DFT results

compound  system  functional  remark  molecular adsorption energy (negative if bound) [eV]
clean (0001) surface of ruthenium  bis(cyclopentadienyl)dimethylhafnium adsorbed, 1.01 nm² cell  RPBE//r²SCAN+rVV10  not checked against measurements  0.33
clean (110) surface of molybdenum  Mo(CO)6 adsorbed on a full inhibitor layer of CF3COOH (bound by CF3COOH → C2OF3* + O* + ½ H2; 3.9 per nm²), 1.54 nm² cell  optB88-vdW//r²SCAN+rVV10  not checked against measurements  -0.75
amorphous Al2O3 with 7.2 OH per 100 Å² of surface  dicarbonyl(methylcyclopentadienyl)(nitrosyl)molybdenum adsorbed on a full inhibitor layer of acetylacetone (enol) (bound by Hacac + OH* → C5H7O2* + H2O; 3.6 per nm²), less one molecule per cell,, 1.11 nm² cell  ωB97M-V//r²SCAN+rVV10  not checked against measurements; one patch of a glass that a learned potential made; the slab has a lower form  -0.74
clean (110) surface of tungsten  Mo(CO)6 adsorbed on a full inhibitor layer of benzaldehyde (bound by benzaldehyde → C7H5O* + ½ H2; 2.0 per nm²), 1.48 nm² cell  r²SCAN+rVV10  not checked against measurements  -0.68
amorphous SiO2 with 4.1 OH per 100 Å² of surface  MoO2Cl2 adsorbed on a full inhibitor layer of dichlorodimethylsilane (bound by SiMe2Cl2 + H* → SiC2H6Cl* + HCl; 2.8 per nm²), less one molecule per cell,, 1.45 nm² cell  ωB97M-V//r²SCAN+rVV10  not checked against measurements; one patch of a glass that a learned potential made; the slab has a lower form  -0.72
clean (0001) surface of cobalt  MoCl5 adsorbed on a full inhibitor layer of acetic acid (bound by AcOH → C2H3O2* + ½ H2; 6.8 per nm²), 1.47 nm² cell  r²SCAN+rVV10  not checked against measurements; the adsorbed precursor is ionized, so this holds only at about one per cell  -1.79
amorphous HfO2 with 6.7 OH per nm²  (cyclopentadienyl)tris(dimethylamido)hafnium adsorbed on a full inhibitor layer of butanoic acid (bound by nPrCOOH + OH* → C4H7O2* + H2O; 5.0 per nm²), 1.19 nm² cell  HSE06-D3(BJ)//r²SCAN+rVV10  not checked against measurements; one patch of a glass that a learned potential made  -0.77
a-MoO3 with 4.1 OH/nm² (Mo native oxide model)  tricarbonyl(trimethylenemethane)ruthenium adsorbed on a full inhibitor layer of acetic acid (bound by AcOH + OH* → C2H3O2* + H2O; 4.1 per nm²), 1.46 nm² cell  rev-vdW-DF2//r²SCAN+rVV10  not checked against measurements; a structure isn't fully relaxed; one patch of a glass that a learned potential made; the reference layer relaxed to a lower form  -0.46
hydroxylated monoclinic ZrO2(-111) facet bearing 4.5 bridging OH groups per square nanometer  MoCl5 adsorbed on a full inhibitor layer of acetylacetone (enol) (bound by Hacac + OH* → C5H7O2* + H2O; 3.0 per nm²), 1.33 nm² cell  rev-vdW-DF2//r²SCAN+rVV10  not checked against measurements; includes a rearrangement of the surface; the adsorbed precursor is ionized, so this holds only at about one per cell  -0.51
amorphous Si3N4 with 4.3 NH2 and 4.3 NH per nm²  MoO2Cl2 adsorbed on a full inhibitor layer of hexafluoroacetylacetone (enol) (bound by Hhfac + NH2* → C5HO2F6* + NH3; 1.7 per nm²), 1.16 nm² cell  rev-vdW-DF2//r²SCAN+rVV10  not checked against measurements; one patch of a glass that a learned potential made; the slab has a lower form  -0.33
clean (111) surface of copper  SiH3(NSi2H6) adsorbed, 0.88 nm² cell  RPBE//r²SCAN+rVV10  not checked against measurements  1.04
amorphous Ta2O5 with 4.7 OH per nm²  MoO2Cl2 adsorbed on a full inhibitor layer of (dimethylamino)trimethylsilane (bound by SiMe3(NMe2) + H* → SiC3H9* + C2H7N; 3.9 per nm²), 1.27 nm² cell  rev-vdW-DF2//r²SCAN+rVV10  not checked against measurements; one patch of a glass that a learned potential made; the slab has a lower form  -0.35
TiN(100) (clean surface)  MoCl5 adsorbed on a full inhibitor layer of pivalic acid (bound by tBuCOOH → C5H9O2* + ½ H2; 3.9 per nm²), less one molecule per cell,, 1.78 nm² cell  rev-vdW-DF2//r²SCAN+rVV10  not checked against measurements; the adsorbed precursor is ionized, so this holds only at about one per cell  -1.30
NiAl(110) (clean surface)  MoO2Cl2 adsorbed, 0.92 nm² cell  rev-vdW-DF2//r²SCAN+rVV10  not checked against measurements; a structure isn't fully relaxed  -2.38
AlN(0001) fully covered by NH2 and NH3 in a 3:1 ratio, one per top Al site  MoOF4 adsorbed, 1.00 nm² cell  rev-vdW-DF2//r²SCAN+rVV10  not checked against measurements; includes a surface proton's move; the polar slab has an unscreened field  -0.88